Computed values

At the r²SCAN+rVV10 level, the (120) surface of Rb3AuSn4 (Pmmn) shows a surface energy per unit area of 0.33 J m-2.

According to r²SCAN+rVV10, the (102) surface of SnSe3 (P21/m) has a surface energy per unit area of 0.25 J m-2.

At the DFT (r2SCAN) level, the (301) face of GeSb<sub>12</sub>O<sub>20</sub> (I23, No. 197) shows a surface energy per unit area of 0.40 J m-2.

According to DFT (r2SCAN), the (0001) surface of Sc6O (P-31m) has a surface energy per unit area of 1.36 J m-2.

At the r²SCAN+rVV10 level, the (20-21) face of CsSn<sub>6</sub>Te<sub>8</sub> (P-3, No. 147) shows a surface energy per unit area of 0.37 J m-2.

At the r²SCAN+rVV10 level, the (010) face of Cd<sub>3</sub>BeS<sub>4</sub> (Pmn2<sub>1</sub>, No. 31) shows a surface energy per unit area of 0.56 J m-2.

According to r²SCAN+rVV10, the (10-1) face of pavonite (AgBi<sub>3</sub>S<sub>5</sub>) has a surface energy per unit area of 0.55 J m-2.

According to DFT (r2SCAN), the (10-1) surface of Na3HgF7 (P1) has a surface energy per unit area of 0.28 J m-2.

According to DFT (r2SCAN), the (122) face of Zr<sub>12</sub>Tl<sub>3</sub>Sn (Pmmm, No. 47) has a surface energy per unit area of 1.59 J m-2.

At the DFT (r2SCAN) level, the (10-10) face of Ti<sub>6</sub>Al<sub>2</sub>C (P-3m1, No. 164) shows a surface energy per unit area of 1.93 J m-2.

At the r²SCAN+rVV10 level, the (221) face of CsZnI<sub>3</sub> (Cmc2<sub>1</sub>, No. 36) shows a surface energy per unit area of 0.20 J m-2.

According to r²SCAN+rVV10, the (101) surface of Ba4LaO5 (I4) has a surface energy per unit area of 0.69 J m-2.

At the DFT (r2SCAN) level, the (110) face of Zr<sub>2</sub>N (P4<sub>2</sub>/mnm, No. 136) shows a surface energy per unit area of 2.17 J m-2.

According to DFT (r2SCAN), the (410) face of SmAgAs<sub>2</sub> (Pnma, No. 62) (remark: perhaps lowered by a distortion) has a surface energy per unit area of 0.86 J m-2.

At the DFT (PBEsol) level, the (112) face of VSb<sub>3</sub>O<sub>7</sub> (P-1, No. 2) (remark: perhaps lowered by a distortion) shows a surface energy per unit area of 0.34 J m-2.

At the r²SCAN+rVV10 level, the (132) face of Cd<sub>4</sub>BeS<sub>5</sub> (I-4, No. 82) shows a surface energy per unit area of 0.62 J m-2.

At the DFT (r2SCAN) level, the (10-11) surface of Sc3Ni2In3 (P-62m) (no spin) shows a surface energy per unit area of 1.36 J m-2.

According to DFT (r2SCAN), the (013) face of Y<sub>2</sub>ZrO<sub>5</sub> (P2<sub>1</sub>/c, No. 14) has a surface energy per unit area of 1.10 J m-2.

At the DFT (r2SCAN) level, the (130) face of Ca<sub>3</sub>SnF<sub>2</sub> (Pnma, No. 62) (remark: perhaps lowered by a distortion) shows a surface energy per unit area of 0.76 J m-2.

In the lab, Al (Fm-3m) shows a mean surface energy of 0.98 J/m² (crystal-vapor). At the DFT (r2SCAN) level, the (311) face of Al shows a surface energy per unit area of 1.12 J m-2.

At the DFT (r2SCAN) level, the (10-12) face of ScCu<sub>2</sub>P<sub>2</sub> (P-3m1, No. 164) shows a surface energy per unit area of 0.93 J m-2.

At the r²SCAN+U level, the (01-1) face of BaCr<sub>2</sub>(P<sub>2</sub>O<sub>7</sub>)<sub>2</sub> (P-1, No. 2) shows a surface energy per unit area of 0.88 J m-2.

According to DFT (r2SCAN), the (111) face of ordered Ge<sub>0.125</sub>Si<sub>0.875</sub> (P-43m, No. 215) (remark: may be polar) has a surface energy per unit area of 1.62 J m-2.

According to DFT (r2SCAN), the (211) surface of ZrFeCo (Imma) has a surface energy per unit area of 2.26 J m-2.